Simulation summary

With r2SCAN+rVV10, we obtain for As2O6Sr [P-31m] a D_calc of 4.99 g/cm^3, an E_hull (compound itself excluded from the hull) of -97 meV per atom and a cohesive energy per atom of 4.79 eV atom⁻¹. Calculations on r-Al2Ti with DFT-r2SCAN yield a D_calc of 3.59 g/cm^3, a cohesive energy per atom of 4.43 eV atom⁻¹ and a DOS at the Fermi level of 0.327 per eV per atom. Experimentally, Al2Ti (I41/amd) has a density of 3.512 g/cm³ (X-ray density). Calculations on indium phosphide with r2SCAN+rVV10 yield a D_calc of 4.75 g/cm^3, an E_hull (compound itself excluded from the hull) of -251 meV per atom and a cohesive energy per atom of 3.45 eV atom⁻¹. In the lab, InP (F-43m) shows a density of 4787 kg/m³, or 4.787 g/cm³ (cubic -43m) and a cohesive energy of 158.6 kcal/mol. With DFT-r2SCAN, we obtain for C3GaTa4 [P63/mmc] a D_calc of 13.58 g/cm^3, an E_hull (compound itself excluded from the hull) of -8 meV per atom, a cohesive energy per atom of 7.85 eV atom⁻¹ and a DOS at the Fermi level of 0.30 per eV per atom. Calculations on Ga2OSc4 [I4/mmm] with DFT-r2SCAN yield a D_calc of 4.31 g/cm^3, an E_hull (compound itself excluded from the hull) of 41 meV per atom, a cohesive energy per atom of 4.86 eV atom⁻¹ and a DOS at the Fermi level of 0.21 per eV per atom. Calculations on Sb2Si2Ti5 [Cmce] with r2SCAN+rVV10 yield a D_calc of 5.74 g/cm^3, an E_hull (compound itself excluded from the hull) of -18 meV per atom, a cohesive energy per atom of 5.17 eV atom⁻¹ and a DOS at the Fermi level of 0.62 per eV per atom. With r2SCAN+rVV10, we obtain for AlCuSe4Zn2 [I-42m] a D_calc of 5.09 g/cm^3, an E_hull (compound itself excluded from the hull) of 0 meV per atom and a cohesive energy per atom of 3.54 eV atom⁻¹. With DFT-r2SCAN, we obtain for rock-salt BaO [Fm-3m] a D_calc of 5.98 g/cm^3 and a cohesive energy per atom of 5.20 eV atom⁻¹. Measurements on it find a density of 5.992 g/cm³ and a cohesive energy of 983 kJ/mol (298 K, standard enthalpy of atomisation). Calculations on Hf5VC3 [C2/m] with DFT-r2SCAN yield a D_calc of 11.67 g/cm^3, an E_hull (compound itself excluded from the hull) of 165 meV per atom, a cohesive energy per atom of 7.20 eV atom⁻¹ and a DOS at the Fermi level of 0.50 per eV per atom. Calculations on GaTa [Cmmm] with DFT-r2SCAN yield a D_calc of 12.73 g/cm^3, a cohesive energy per atom of 5.57 eV atom⁻¹ and a DOS at the Fermi level of 0.38 per eV per atom. With DFT-r2SCAN, we obtain for monoclinic scandium oxyfluoride a D_calc of 3.87 g/cm^3, an E_hull (compound itself excluded from the hull) of -28 meV per atom and a cohesive energy per atom of 6.66 eV atom⁻¹. With DFT-r2SCAN, we obtain for ScTi4N5 [Immm] a D_calc of 5.19 g/cm^3, an E_hull (compound itself excluded from the hull) of 13 meV per atom, a cohesive energy per atom of 6.65 eV atom⁻¹ and a DOS at the Fermi level of 0.37 per eV per atom. Calculations on As2PSr [C2/m] with DFT-r2SCAN yield a D_calc of 4.56 g/cm^3, an E_hull (compound itself excluded from the hull) of 11 meV per atom and a cohesive energy per atom of 3.47 eV atom⁻¹. Calculations on GeIn2N4Zn [I-42m] with DFT-r2SCAN yield a D_calc of 6.57 g/cm^3, an E_hull (compound itself excluded from the hull) of 47 meV per atom and a cohesive energy per atom of 3.83 eV atom⁻¹. With DFT-r2SCAN, we obtain for N2Zr3 [R-3c] a D_calc of 6.93 g/cm^3, an E_hull (compound itself excluded from the hull) of 31 meV per atom, a cohesive energy per atom of 6.91 eV atom⁻¹ and a DOS at the Fermi level of 0.38 per eV per atom. With DFT-r2SCAN, we obtain for InPd2Ti [Fm-3m] a D_calc of 9.51 g/cm^3, an E_hull (compound itself excluded from the hull) of -26 meV per atom, a cohesive energy per atom of 4.44 eV atom⁻¹ and a DOS at the Fermi level of 0.84 per eV per atom. With DFT-r2SCAN, we obtain for N4Sc3Ti [Cmmm] a D_calc of 4.59 g/cm^3, an E_hull (compound itself excluded from the hull) of 3 meV per atom, a cohesive energy per atom of 6.61 eV atom⁻¹ and a DOS at the Fermi level of 0.18 per eV per atom. With DFT-r2SCAN, we obtain for HfN3Ta [Pnma] a D_calc of 12.62 g/cm^3, an E_hull (compound itself excluded from the hull) of 68 meV per atom and a cohesive energy per atom of 7.22 eV atom⁻¹. With DFT-r2SCAN, we obtain for Ge2PrRu2 [I4/mmm] a D_calc of 8.77 g/cm^3, an E_hull (compound itself excluded from the hull) of -124 meV per atom and a DOS at the Fermi level of 0.41 per eV per atom. With DFT-r2SCAN, we obtain for O3Tl2Zr [Pnma] a D_calc of 8.45 g/cm^3 and a cohesive energy per atom of 5.26 eV atom⁻¹. With revTPSS, we obtain for Heusler Fe2GeMn a D_calc of 8.93 g/cm^3 and a DOS at the Fermi level of 0.67 per eV per atom. Calculations on PbFCl-type lanthanum fluorosulfide with r2SCAN+rVV10 yield a D_calc of 5.57 g/cm^3, an E_hull (compound itself excluded from the hull) of -49 meV per atom and a cohesive energy per atom of 6.23 eV atom⁻¹. When it is measured, the density is 5.54 g/cm³ (tetragonal PbFCl type, 298 K, directly measured, not X-ray). With r2SCAN+rVV10, we obtain for ordered PbTe0.8Se0.2 [I4/mmm] a D_calc of 8.13 g/cm^3, an E_hull (compound itself excluded from the hull) of 15 meV per atom and a cohesive energy per atom of 3.33 eV atom⁻¹. Calculations on Pt2Mo-type Ni2V with DFT-r2SCAN yield a D_calc of 8.39 g/cm^3, an E_hull (compound itself excluded from the hull) of -10 meV per atom, a cohesive energy per atom of 4.88 eV atom⁻¹ and a DOS at the Fermi level of 0.82 per eV per atom.